Computed values

[HSE06] NbCu3Te4 (space group #121): calculated least direct gap = 0.82 eV, calculated band gap with spin-orbit coupling = 0.35 eV
[r2SCAN] NpAc6O12 (space group #148): shear modulus = 48 GPa, Young's modulus = 126 GPa
[r2SCAN] Ta3W6Mo (space group P4/mmm): energy of formation = -0.12 eV per atom
[r2SCAN+U] NiY2F8 (space group #12): shear modulus = 41 GPa, Young's modulus = 107 GPa
[r2SCAN] Ir2Ti2Ca (space group #139): volume = 19.4 Å³ per atom
[r2SCAN+rVV10] Zr2GeAsTe2 (space group #115): surface energy of the lowest termination of the easiest face = 0.21 J/m², work function of the lowest termination of the easiest face = 4.60 eV
[r2SCAN+rVV10] SnNi2Tb2 (space group #127): density = 9.46 g/cm³, energy above competing phases = 23 meV/atom, states at Fermi level = 0.55 per eV per atom
[r2SCAN] Hg3LaCa2 (space group #65), (010)-oriented surface (remark: on (010), N next to Ca, H to Ca, Hg and La): energy of NH3's fragments side by side in r2SCAN = -1.20 eV
[r2SCANh] Rb4BiInI10O30 (space group #5): energy of formation = -0.71 eV per atom
[r2SCAN] Ga2ZnLi6 (space group #166): density = 3.04 g/cm³, energy above competing phases = 22 meV/atom, cohesive energy = 2.09 eV/atom, states at Fermi level = 0.26 per eV per atom
[r2SCAN+rVV10] Zn5Ag5Ba2 (space group #38): net moment = 0.00 μB per atom
[r2SCAN] Pd2ThY (space group #38): bulk modulus = 97 GPa
[r2SCAN] PbAs2O4 (lead(II) arsenite) (space group #14): net moment = 0.00 μB per atom
[DD-RSH-CAM with spin-orbit coupling] GaSiSe (space group #166): calculated excess of the least direct gap over the band gap by DD-RSH-CAM = 0.00 eV
[r2SCAN] Sc5Si4 (space group #92), (302)-oriented surface: surface energy = 1.51 J/m²
[RPBE] NaBa3O (space group Amm2), (011) surface: adsorption energy of N by RPBE = -0.68 eV
[r2SCAN+rVV10] Al2Th (space group #194), (10-10)-oriented surface: work function = 3.33 eV
[HSE06+D3] W7RuS16 (space group #8): density = 7.84 g/cm³, energy above competing phases = 113 meV/atom
[HSE06 with spin-orbit coupling where it matters, averaged at 300 K, over all directions] Cu2BaTe2 (space group #62): mean hole mass in HSE06 = 0.44 mₑ
[r2SCAN] Hf2Se (space group P63/mmc): energy of formation = -0.93 eV per atom
[HSEsol] Ti7ThBa16Se32 (space group #8): energy of formation = -1.90 eV per atom
[r2SCANh] Mn2SrP2 (space group #139): calculated band gap = 1.17 eV
[r2SCAN] NiCo7Si16 (space group #225), (111)-oriented surface, spin-unpolarized: surface energy = 1.66 J/m²
[r2SCAN] V5SiC2 (space group #140): density = 6.01 g/cm³, energy above competing phases = 16 meV/atom, cohesive energy = 6.02 eV/atom, states at Fermi level = 0.39 per eV per atom
[r2SCAN+U] MnNiNd2O6 double perovskite: energy of formation = -2.80 eV per atom
[HSE06] InSiSe3 (space group P-31m): calculated band gap = 1.50 eV
[HSE06] GaIn32Sc15O72 (space group #143): calculated band gap = 3.94 eV
[RPBE] rock-salt InSe (space group Fm-3m), (331) surface: surface energy = 0.02 J/m²
[r2SCAN] ZrTi2Co3 (space group P-3m1), (11-20) surface, slab: large: adsorption energy of CO by r2SCAN = -2.887 eV
[r2SCAN] NiLi2Si (space group #194), (0001)-oriented surface, spin-unpolarized: work function = 2.68 eV
[HSEsol] Al15C8SbS8 (space group #5): energy of formation = -0.54 eV per atom
[r2SCAN] TiZr2N3 (space group #164), (10-12)-oriented surface: surface energy = 1.50 J/m²